Simulation summary

P at the Σ3 (112)[1-10] symmetric tilt grain boundary in bcc Mo (one solute atom per 0.73 nm²) was studied in PBEsol (remark: the same calculation in r2SCAN missed its lab check), where its impurity segregation energy from substitutional solution in bulk molybdenum, energetically most favourable site (negative if bound) equals -0.39 eV.